Relaxed structures from a DFT study of S on Zr's site at the I2 stacking fault on (0001) in Zr (P63/mmc)

They can include metastable forms and reference structures, such as a clean host or a free molecule. Learned potentials proposed many of the starting structures, and made any amorphous part.

A guest at one site (SZr119), relaxed in r2SCAN:
120
Lattice="9.7341 -5.62 0 0 11.24 0 -1.6224 -0.9367 25.819" pbc="T T T"
Zr 1.414 -0.819 1.951
Zr 6.543 1.877 2.439
Zr 1.646 4.632 2.439
Zr 6.431 -3.713 2.574
Zr 8.094 -0.974 2.591
Zr 4.848 -0.945 2.597
Zr 3.204 1.848 2.556
Zr -0.073 1.905 2.59
Zr 4.887 4.716 2.592
Zr 8.045 4.725 2.589
Zr -0.001 7.538 2.558
Zr 3.241 7.51 2.596
Zr 0.074 -0.045 4.968
Zr 3.196 -0.037 5.053
Zr 6.486 0.027 5.11
Zr 1.629 2.842 5.112
Zr 4.896 2.768 5.082
Zr 8.085 2.785 5.113
Zr 0.048 5.612 5.083
Zr 3.216 5.606 5.111
Zr 1.628 8.485 5.055
Zr 4.879 -2.822 5.157
Zr 8.105 -2.839 5.155
Zr 6.509 5.637 5.153
Zr 1.63 -0.946 7.649
Zr 6.474 -3.745 7.744
Zr 4.86 -0.94 7.712
Zr 8.123 -0.929 7.694
Zr 0.005 1.835 7.686
Zr 3.257 1.855 7.69
Zr 6.49 1.876 7.708
Zr 1.613 4.671 7.707
Zr 4.86 4.656 7.692
Zr 8.142 4.686 7.685
Zr 0.016 7.484 7.693
Zr 3.237 7.491 7.713
Zr 4.863 -2.811 10.319
Zr 8.119 -2.813 10.299
Zr 0.001 -0.012 10.278
Zr 3.24 -0.005 10.281
Zr 6.492 -0.01 10.292
Zr 1.621 2.804 10.292
Zr 4.861 2.802 10.297
Zr 8.112 2.804 10.295
Zr -0.001 5.618 10.296
Zr 3.251 5.616 10.289
Zr 6.488 5.608 10.295
Zr 1.618 8.432 10.284
Zr 8.121 -4.687 12.891
Zr 3.249 -1.868 12.893
Zr 6.502 -1.872 12.9
Zr 1.628 0.937 12.888
Zr 4.876 0.932 12.894
Zr 8.121 0.938 12.893
Zr 0.011 3.745 12.898
Zr 3.252 3.747 12.893
Zr 6.499 3.745 12.898
Zr 1.631 6.558 12.887
Zr 4.878 6.551 12.893
Zr 0.008 9.368 12.901
Zr 6.509 -3.742 15.488
Zr 1.626 -0.931 15.5
Zr 4.873 -0.942 15.495
Zr 8.115 -0.925 15.492
Zr 0.007 1.867 15.49
Zr 3.24 1.876 15.485
Zr 6.501 1.875 15.491
Zr 1.638 4.69 15.493
Zr 4.873 4.672 15.489
Zr 8.116 4.685 15.504
Zr 0.004 7.496 15.5
Zr 3.242 7.503 15.475
Zr 4.861 6.561 18.04
Zr 8.123 -4.716 18.102
Zr 3.241 -1.869 18.079
Zr 6.506 -1.864 18.091
Zr 1.639 0.924 18.097
Zr 4.873 0.946 18.077
Zr 8.129 0.934 18.098
Zr -0.003 3.74 18.076
Zr 3.244 3.728 18.093
Zr 6.526 3.753 18.104
Zr 1.617 6.557 18.075
Zr 0.01 9.365 18.136
Zr 6.485 -3.771 20.617
Zr 4.889 4.702 20.617
Zr 3.257 7.485 20.614
Zr 1.582 -0.968 20.715
Zr 4.867 -0.909 20.659
Zr 8.159 -0.942 20.687
Zr 3.274 1.837 20.688
Zr 0.008 1.907 20.657
Zr 6.465 1.854 20.661
Zr 1.598 4.673 20.661
Zr 0.009 7.548 20.711
Zr 8.181 4.646 20.797
Zr 8.04 -4.65 23.188
Zr 3.228 -1.88 23.182
Zr 6.471 -1.909 23.187
Zr 1.584 0.913 23.22
Zr 8.116 0.98 23.221
Zr 3.268 3.782 23.186
Zr 6.423 3.796 23.191
Zr 1.619 6.576 23.181
Zr 4.808 6.59 23.204
Zr 4.921 0.941 23.336
Zr 0.023 3.696 23.336
Zr -0.21 9.486 23.82
Zr 6.555 -3.838 25.797
Zr 4.995 -1.055 25.797
Zr 1.978 -0.961 25.796
Zr 8.067 -0.981 25.796
Zr 0.007 1.476 25.795
Zr 3.259 1.932 25.796
Zr 6.838 2.062 25.796
Zr 1.787 4.63 25.796
Zr 4.976 4.67 25.798
S 7.788 4.866 25.794
Zr 0.197 7.196 25.795
Zr 3.318 7.451 25.797

A guest at one site (SZr119), relaxed in r2SCAN:
120
Lattice="9.7341 -5.62 0 0 11.24 0 -1.6224 -0.9367 25.819" pbc="T T T"
Zr 6.434 5.607 0.086
Zr 1.599 8.472 0.085
Zr 1.832 2.682 0.572
Zr 9.375 -3.732 2.547
Zr 6.359 -3.636 2.547
Zr 4.8 -0.856 2.55
Zr 1.617 -0.545 2.549
S 3.568 1.679 2.542
Zr 6.379 1.877 2.547
Zr 9.564 1.917 2.549
Zr 4.513 4.481 2.548
Zr 8.097 4.614 2.548
Zr 1.424 4.975 2.546
Zr 3.291 7.525 2.548
Zr 8.037 -0.904 2.551
Zr 1.835 2.678 4.508
Zr 6.437 5.606 5.002
Zr 1.597 8.464 5.001
Zr 0.041 0.011 5.122
Zr 6.547 -0.044 5.142
Zr 3.243 5.562 5.126
Zr 4.885 -2.785 5.154
Zr 8.127 -2.812 5.166
Zr 3.317 -0.053 5.16
Zr 4.942 2.754 5.153
Zr 8.088 2.764 5.158
Zr -0.001 5.588 5.162
Zr 3.156 1.914 7.532
Zr 0.041 1.895 7.63
Zr 1.599 4.613 7.632
Zr 6.478 -3.795 7.69
Zr 1.603 -0.987 7.693
Zr 4.878 -0.92 7.737
Zr 8.086 -0.933 7.746
Zr 6.46 1.831 7.736
Zr 4.893 4.693 7.69
Zr 8.067 4.714 7.663
Zr 0.026 7.495 7.69
Zr 3.186 7.499 7.664
Zr 1.608 2.799 10.216
Zr 4.86 -2.832 10.271
Zr 8.106 -2.834 10.287
Zr -0.016 -0.004 10.27
Zr 3.242 0.018 10.257
Zr 6.492 -0.016 10.342
Zr 4.838 2.782 10.261
Zr 8.114 2.805 10.265
Zr 0.005 5.617 10.295
Zr 3.226 5.611 10.263
Zr 6.476 5.599 10.292
Zr 1.622 8.426 10.291
Zr 8.113 -4.694 12.883
Zr 3.253 -1.865 12.87
Zr 6.491 -1.891 12.888
Zr 1.619 0.938 12.857
Zr 4.86 0.937 12.888
Zr 8.126 0.94 12.891
Zr 0.004 3.737 12.864
Zr 3.239 3.744 12.851
Zr 6.484 3.73 12.873
Zr 1.63 6.557 12.885
Zr 4.863 6.552 12.876
Zr -0.003 9.363 12.874
Zr 6.488 -3.759 15.477
Zr 1.62 -0.931 15.467
Zr 4.862 -0.938 15.475
Zr 8.118 -0.938 15.473
Zr -0.003 1.872 15.475
Zr 3.234 1.877 15.47
Zr 6.488 1.87 15.481
Zr 1.621 4.679 15.465
Zr 4.857 4.677 15.467
Zr 8.107 4.678 15.473
Zr 0.001 7.499 15.483
Zr 3.246 7.501 15.476
Zr 8.114 -4.69 18.084
Zr 3.228 -1.882 18.067
Zr 6.495 -1.885 18.055
Zr 1.619 0.932 18.083
Zr 4.86 0.944 18.068
Zr 8.102 0.929 18.076
Zr 0.001 3.737 18.079
Zr 3.236 3.738 18.068
Zr 6.495 3.743 18.069
Zr 1.624 6.54 18.07
Zr 4.863 6.555 18.072
Zr -0.002 9.37 18.072
Zr 6.492 -3.758 20.643
Zr 4.874 -0.945 20.605
Zr 8.117 -0.945 20.641
Zr 4.862 4.671 20.641
Zr 0.005 7.495 20.642
Zr 1.611 -0.911 20.665
Zr -0.008 1.871 20.698
Zr 3.211 1.861 20.666
Zr 6.489 1.885 20.658
Zr 1.605 4.681 20.66
Zr 8.098 4.689 20.662
Zr 3.23 7.478 20.657
Zr 3.248 -1.855 23.189
Zr 6.475 -1.872 23.186
Zr 4.847 0.912 23.19
Zr 8.136 0.942 23.232
Zr 3.268 3.76 23.229
Zr 4.868 6.522 23.234
Zr -0.007 9.327 23.231
Zr 8.154 -4.657 23.283
Zr -0.008 3.685 23.282
Zr 6.459 3.777 23.26
Zr 1.574 6.555 23.258
Zr 1.552 0.968 23.366
Zr 8.115 -0.963 25.749
Zr 3.262 -3.717 25.755
Zr 6.508 -3.748 25.75
Zr 1.697 -0.976 25.758
Zr 4.926 -0.979 25.773
Zr -1.586 -0.92 25.789
Zr 3.312 1.82 25.756
Zr 6.469 1.832 25.754
Zr 1.62 4.63 25.788

A guest at one site (SZr119), relaxed in r2SCAN:
120
Lattice="9.7341 -5.62 0 0 11.24 0 -1.6224 -0.9367 25.819" pbc="T T T"
Zr 4.862 2.807 0.045
Zr 1.599 -0.917 2.501
Zr 0.006 1.842 2.501
Zr 8.124 4.69 2.532
Zr 6.458 -3.737 2.554
Zr 4.872 -0.98 2.553
Zr 8.144 -0.893 2.624
Zr 6.445 1.903 2.613
Zr 4.871 4.629 2.613
Zr 1.588 4.709 2.553
Zr -0.007 7.461 2.554
Zr 3.299 7.499 2.624
Zr 3.322 1.918 2.744
Zr 3.151 -0.104 5.031
Zr 1.486 2.78 5.031
Zr 8.117 -2.874 5.074
Zr -0.054 -0.032 5.135
Zr 6.384 0.05 5.109
Zr 8.083 2.802 5.077
Zr 3.236 5.503 5.109
Zr 6.468 5.599 5.077
Zr 1.57 8.465 5.074
Zr 4.925 -2.759 5.266
Zr 0.074 5.643 5.266
Zr 4.621 2.668 5.891
Zr 6.732 -3.691 7.715
Zr 8.134 -1.026 7.674
Zr 1.736 -0.831 7.716
Zr 4.912 -0.412 7.695
Zr 0.149 1.918 7.716
Zr 6.945 1.861 7.717
Zr 2.1 4.459 7.695
Zr 8.182 4.723 7.721
Zr 5.084 5.083 7.717
Zr 3.178 7.556 7.674
Zr 0.17 7.675 7.715
S 2.954 1.705 7.95
Zr 4.782 2.76 9.677
Zr 4.88 -2.688 10.118
Zr 0.113 5.57 10.118
Zr 8.149 -2.827 10.349
Zr -0.074 -0.043 10.309
Zr 3.182 0.029 10.339
Zr 6.565 0.007 10.307
Zr 1.617 2.741 10.339
Zr 3.289 5.681 10.307
Zr 1.627 8.47 10.349
Zr 8.138 2.784 10.368
Zr 6.48 5.655 10.368
Zr 4.865 0.994 12.747
Zr 3.293 3.715 12.747
Zr 6.463 3.731 12.765
Zr 8.124 -4.678 12.935
Zr 3.281 -1.878 12.871
Zr 6.477 -1.866 12.857
Zr 1.607 0.927 12.919
Zr 8.162 0.914 12.868
Zr 0.015 3.779 12.871
Zr 1.623 6.541 12.857
Zr 4.873 6.611 12.868
Zr 0.011 9.374 12.935
Zr 4.882 -0.89 15.434
Zr 3.278 1.892 15.432
Zr 6.501 1.884 15.419
Zr 1.671 4.672 15.434
Zr 4.883 4.687 15.419
Zr 6.482 -3.719 15.479
Zr 1.641 -0.929 15.486
Zr 8.12 -0.941 15.469
Zr 0.016 1.885 15.486
Zr 8.086 4.668 15.454
Zr 0.021 7.472 15.479
Zr 3.245 7.502 15.469
Zr 4.875 0.944 18.036
Zr 3.255 3.749 18.036
Zr 6.488 3.745 18.034
Zr 8.118 -4.682 18.057
Zr 3.26 -1.871 18.051
Zr 6.491 -1.866 18.057
Zr 1.637 0.945 18.065
Zr 8.109 0.941 18.052
Zr 0.01 3.758 18.051
Zr 1.63 6.554 18.057
Zr 4.87 6.552 18.052
Zr 0.005 9.37 18.057
Zr 6.491 -3.75 20.636
Zr 1.627 -0.936 20.639
Zr 4.866 -0.928 20.631
Zr 8.122 -0.936 20.637
Zr 0.003 1.876 20.639
Zr 3.254 1.878 20.639
Zr 6.491 1.866 20.626
Zr 1.63 4.677 20.631
Zr 4.863 4.688 20.626
Zr 8.118 4.686 20.625
Zr -0.002 7.496 20.636
Zr 3.25 7.501 20.637
Zr 8.116 -4.672 23.22
Zr 3.247 -1.866 23.226
Zr 6.482 -1.873 23.218
Zr 1.627 0.939 23.239
Zr 4.863 0.937 23.233
Zr 8.112 0.942 23.227
Zr 0.008 3.744 23.226
Zr 3.244 3.742 23.233
Zr 6.482 3.742 23.195
Zr 1.619 6.549 23.218
Zr 4.873 6.553 23.227
Zr 0.012 9.364 23.22
Zr 6.481 -3.722 25.811
Zr 8.101 -0.954 25.796
Zr 1.625 -0.901 25.816
Zr 4.885 -0.931 25.816
Zr 0.033 1.857 25.816
Zr 6.476 1.873 25.795
Zr 1.637 4.695 25.816
Zr 4.86 4.671 25.795
Zr 8.089 4.67 25.752
Zr 0.017 7.473 25.811
Zr 3.224 7.492 25.796

A guest at one site (SZr119), relaxed in r2SCAN:
120
Lattice="9.7341 -5.62 0 0 11.24 0 -1.6224 -0.9367 25.819" pbc="T T T"
Zr 8.14 2.832 -0.001
Zr 6.521 5.635 -0.001
Zr 3.32 1.918 2.532
Zr 6.531 -3.725 2.573
Zr 1.658 -0.896 2.557
Zr 4.937 -0.917 2.565
Zr 8.179 -0.897 2.56
Zr 0.052 1.886 2.557
Zr 6.549 1.918 2.578
Zr 1.673 4.736 2.565
Zr 4.935 4.714 2.578
Zr 8.17 4.718 2.608
Zr 0.039 7.52 2.573
Zr 3.312 7.533 2.56
Zr 8.181 -2.734 5.112
Zr 3.336 0.052 5.092
Zr 6.595 0.075 5.146
Zr 1.712 2.865 5.092
Zr 4.968 2.869 5.145
Zr 3.361 5.676 5.146
Zr 1.722 8.454 5.112
Zr 4.953 -2.771 5.164
Zr 0.066 0.039 5.225
Zr 8.211 2.9 5.217
Zr 0.075 5.676 5.164
Zr 6.617 5.662 5.217
Zr 1.792 -0.871 7.603
Zr 3.37 1.947 7.632
Zr 0.141 1.99 7.603
Zr 5.003 -0.853 7.685
Zr 1.762 4.761 7.685
Zr 6.653 -3.704 7.751
Zr 8.22 -0.928 7.751
Zr 6.622 1.943 7.783
Zr 4.993 4.765 7.783
Zr 0.118 7.615 7.751
Zr 3.305 7.584 7.751
Zr 8.324 4.807 7.997
Zr 3.475 -0.016 10.242
Zr 1.722 3.019 10.242
Zr 8.405 -3.188 10.287
Zr 4.955 -2.86 10.295
Zr 6.623 -0.159 10.306
Zr 4.858 2.806 10.284
Zr 0 5.723 10.295
Zr 3.173 5.817 10.306
Zr 1.441 8.875 10.287
Zr 8.013 2.777 10.423
Zr 6.411 5.553 10.423
S -0.589 -0.339 10.8
Zr 1.379 0.797 12.477
Zr 6.428 -1.983 12.841
Zr 3.147 -1.91 12.813
Zr -0.081 3.682 12.813
Zr 1.496 6.56 12.841
Zr 4.75 0.854 12.858
Zr 3.114 3.688 12.858
Zr 7.929 -4.81 12.993
Zr 7.994 0.854 12.972
Zr 6.29 3.633 13.004
Zr 4.736 6.497 12.972
Zr -0.201 9.273 12.993
Zr 3.084 1.781 15.325
Zr 4.795 -1.008 15.445
Zr 1.536 -0.93 15.373
Zr -0.038 1.797 15.373
Zr 1.524 4.658 15.445
Zr 6.392 -3.775 15.514
Zr 8.021 -1.04 15.468
Zr 6.37 1.809 15.515
Zr 4.75 4.614 15.515
Zr 7.981 4.609 15.537
Zr -0.074 7.425 15.514
Zr 3.108 7.468 15.468
Zr 3.17 -1.911 18.034
Zr 1.56 0.902 18.001
Zr 4.772 0.903 18.043
Zr -0.071 3.703 18.034
Zr 3.167 3.682 18.043
Zr 8.063 -4.706 18.059
Zr 6.417 -1.894 18.076
Zr 8.04 0.889 18.068
Zr 6.425 3.71 18.111
Zr 1.567 6.506 18.076
Zr 4.789 6.52 18.068
Zr -0.045 9.337 18.059
Zr 6.46 -3.773 20.637
Zr 1.592 -0.951 20.617
Zr 8.09 -0.958 20.638
Zr 4.827 -0.949 20.632
Zr 6.451 1.842 20.642
Zr -0.028 1.855 20.617
Zr 3.213 1.856 20.616
Zr 1.59 4.657 20.632
Zr 4.82 4.668 20.642
Zr -0.039 7.482 20.637
Zr 3.215 7.486 20.638
Zr 8.087 4.67 20.652
Zr 8.111 -4.679 23.221
Zr 3.24 -1.869 23.218
Zr 6.48 -1.876 23.217
Zr 1.616 0.934 23.202
Zr 4.864 0.934 23.219
Zr 8.107 0.941 23.222
Zr 0.001 3.742 23.218
Zr 3.24 3.747 23.219
Zr 6.482 3.744 23.231
Zr 1.614 6.552 23.217
Zr 4.867 6.552 23.222
Zr 0.002 9.366 23.221
Zr 3.276 -3.727 25.795
Zr 6.515 -3.73 25.799
Zr -1.598 -0.922 25.807
Zr 1.653 -0.919 25.797
Zr 4.897 -0.915 25.807
Zr 0.03 1.893 25.797
Zr 3.278 1.894 25.789
Zr -1.591 4.703 25.795
Zr 1.655 4.7 25.807
Zr 0.027 7.509 25.799
